Simulation summary

We ran r2SCAN+rVV10 on a (001) slab of AgMg₂GaSe₄ [I-42m] (outermost layer a half layer of Mg, subsurface 2 Se) and found that its position of filled surface states above the valence band edge is 0.52 eV and its isotropic part of the surface stress tensor (positive for tension) is -0.3 N/m. We ran HSE06 hybrid DFT on Liᵢ migration in β-Ga₂O₃ (charge state +1) (remark: this method missed its lab check) and found that its diffusion barrier along [0 1 0] is 0.35 eV. We ran r2SCAN meta-GGA on a (20-1) slab of KTi₅Se₈ [C2/m] (outermost layer a half layer of K, subsurface Se) and found that its work function φ is 3.4 eV. We ran r2SCAN meta-GGA on a neutral vacant Cu site in AgCu₂PS₄ [Pmn2₁] (Cu-rich regime) and found that its E_f (unrelaxed) is 0.63 eV. When a Sc self-interstitial in Sc₃GaTe₆ [Cmc2₁] is calculated with r2SCAN+rVV10 with HSE06 band edges (remark: further charges may be stable), the zero-phonon line (ZPL) for hole capture at q = +1 is 0.66 eV and the lattice relaxation energy for hole capture by the +1 charge state is 0.44 eV. When a F-on-S substitution in ordered CuGaTe₁.₅S₀.₅ [C2] (in the growth limit that most favours this defect) is calculated with r2SCAN+rVV10 with HSE06 band edges, the defect formation energy at the valence band maximum (q = +1) is 1.29 eV, the defect formation energy at the valence band maximum (q = 0) is 2.50 eV and the defect formation energy at the valence band maximum (q = -1) is 2.62 eV. When a random mixed crystal of VₓMn₁₋ₓB (x = 0.5) [Cmcm] is calculated with r2SCAN meta-GGA, the V/N is 9 Å3/atom. When a (100) slab of A15 Ta₃Sn (outermost layer Ta, subsurface Ta₂Sn and, on the other side, outermost layer Ta₂Sn, subsurface Ta) is calculated with r2SCAN meta-GGA, the average surface energy of the two slab faces is 2.33 J m-2 and the average isotropic surface stress (positive = tensile) is 2.7 N/m. When a (001) slab of SrPdIn [Pnma] (outermost layer In, subsurface Pd) is calculated with r2SCAN meta-GGA, the specific surface energy is 0.9 J m-2. When a neutral vacant Y site in Y₆Ge₃SeS₂ [C2/m] (4i, frac. coords. 0.17 0 0.58, μ_Y at the Y-rich limit) is calculated with r2SCAN meta-GGA, the E_f (unrelaxed) is 5.17 eV. When a (001) slab of ordered Ta₀.₅Nb₀.₅SiAs [P4mm] (outermost layer As, subsurface Ta) is calculated with r2SCAN meta-GGA, the work function φ is 5.2 eV. When the (001) surface of Sr2CoF6 [P21/c] (ending in F over Co, from the bulk band edges) is calculated with r2SCAN+U, the E_vac − E_VBM is 6.8 eV. We ran r2SCAN+rVV10 on Ba₈PdPt₃ [R-3m] and found that its monolayer thickness between outermost atomic centers is 3.31 Å, its monolayer strain on release from the crystal is 0.0 %, its interlayer distance in the bulk crystal is 7.41 Å and its shortest distance between atoms in adjacent layers is 4.82 Å. We ran r2SCAN with HSE06 band edges on Si on the N site in orthorhombic BeSiN₂ (Wyckoff 4a (0.08, 0.62, 0.37), at the chemical potential limit that most favors the defect) (remark: further charges may be stable) and found that its energy of defect formation with the Fermi level at the gap centre is 7.16 eV. We ran r2SCAN+rVV10 on a small electron polaron in AgInGeTe₄ [I-4] (remark: no self-trapped carrier was found) and found that its self-trapping energy is 0.00 eV. When a (010) slab of ordered Sr₀.₅Ca₀.₅Ge [Pmc2₁] (outermost layer SrGe, subsurface CaGe) is calculated with r2SCAN meta-GGA, the work function φ is 2.8 eV.